With r2SCAN+rVV10, we obtain for the band of the Si-O stretch of OH bonded to Si (the 2nd highest in wavenumber of 3 such; 2 modes per cell) at the reacting site before the step O-H* + O-SiMe2(NMe2)* → (O)2SiMe2* + HNMe2 (earlier: SiMe2(NMe2)2 binds at O-H and loses NMe2 as HNMe2) on amorphous SiO2 with 4.1 OH/nm² (computational cell 1.5 nm² in area) (remark: such values missed their lab check in r2SCAN+rVV10; one small patch, and a learned potential made the glass) a lowest harmonic normal-mode frequency within the band of 981 1/cm and a highest harmonic frequency in the band of 999 1/cm.
With r2SCAN ΔSCF on HSE06 geometries, we obtain for an O atom (bonded to 1 Al at 1.76 Å and 2 In at 2.06 to 2.09 Å; 2.9 Å from the defect's centre; 2.2 Å into the amorphous In3GaZn2O8 from the interface) at an O vacancy with added S (charge 0; 0.4 Å into the amorphous Al2O3 from the interface) in a stack of amorphous Al2O3 on amorphous In3GaZn2O8 (remark: atoms' shifts narrowly missed their lab check; one small model of the interface; includes a wider rearrangement of the stack) a defect-induced shift in the O 1s binding energy of the same atom of 0.47 eV.
With PBEsol ΔSCF on r2SCAN+rVV10 geometries, we obtain for a surface Ti atom (bonded to 5 N, and to Al of the adsorbate; 0.1 Å below the adsorbate-free surface's top heavy atom) beside the adsorbed product of the step AlMe3 → AlMe2* + Me* on bare TiN(100) (coverage 0.86 per nm²) (remark: its lab check passed, but had no case like this; the program warned about the relaxation's electronic state; its calibration, in a metal, may not carry over; the product may have lower forms) a BE(Ti 2p3/2) relative to the Fermi edge with single-line experimental calibration of 454.62 eV.
Calculations on a shorted capacitor of polar (Pca21) Hf0.5Zr0.5O2 (001) between Mo(110) electrodes (8 cation planes thick, ordered alloy, bcc Mo strained to fit the film, abrupt single-domain model, polarization counted from cubic fluorite, with Ti in place of the metal of the electrode's first plane at its top interface, polarized toward the top interface, planes counted from the interface that the polarization points away from) with r2SCAN+rVV10 (remark: not checked against measurements) yield a mean Bader charge per cation in cation plane 7 of 2.63 e and a mean Bader charge per cation in cation plane 8 of 1.88 e.